Calculated properties

Task: estimate the PBEsol on HSE06 geometries result for Sn_In–v_In in bixbyite diindium trioxide (charge -1, spin 1/2, on the In site with 6 O at a mean 2.18 Å and the In site with 6 O at a mean 2.19 Å, about C1 symmetry, nucleus: In with 6 O at 2.16 to 2.20 Å, 2.2 Å from the atom with the most spin) (remark: this charge is never the stable one; the isotropic part lacks core polarization).
Answer: ¹¹⁵In isotropic hyperfine constant -147 MHz and axial component of the ¹¹⁵In hyperfine tensor, (A∥ − a_iso)/2 -0.77 MHz

Task: estimate the PBEsol on HSE06 geometries result for v_In–v_O in InGaZnO4 (indium gallium zinc oxide) (P2/m, no. 10) (Ga and Zn ordered in rows, charge 0, spin 1/2, on the In site with 6 O at a mean 2.19 Å and the O site with 3 In and 1 Zn at a mean 2.12 Å, about Cs symmetry, nucleus: In with 6 O at 2.15 to 2.21 Å, 3.82 Å from the atom with the most spin) (remark: the isotropic part lacks core polarization).
Answer: ¹¹⁵In isotropic hyperfine constant -0.79 MHz and axial component of the ¹¹⁵In hyperfine tensor, (A∥ − a_iso)/2 0.28 MHz

Task: estimate the DD-PBE0 on HSE06 geometries result for v_In in zinc-blende indium monophosphide (charge -1, spin 1, about C2v symmetry, nucleus: In with 4 P at 2.56 Å, 4.8 Å from the atom with the most spin, mean of 6 alike) (remark: a lower, rearranged state exists; the ground state is unsure; the isotropic part lacks core polarization).
Answer: ¹¹⁵In isotropic hyperfine constant -7.17 MHz and axial component of the ¹¹⁵In hyperfine tensor, (A∥ − a_iso)/2 -0.18 MHz